Calculated properties

Within RPBE, bromine interfacial diffusion at the coincidence-lattice interface of Rh(111) against Al-terminated Al$_2$O$_3$(0001) in its α phase (commensurate 3:1 interface supercell, rotated 30°, Al$_2$O$_3$ strained -2.2%/-2.2%) (remark: the same calculation in r2SCAN missed its lab check; an idealized interface; the cell's two interfaces act on each other across the thin layer) is found to have an E$_m$ of the Br–vacancy complex on Rh sites, ∥ [$\bar{1}$01] of 1.85 eV and an E$_m$ of the Br–vacancy complex on Rh sites, ∥ [1$\bar{2}$1] of 1.85 eV.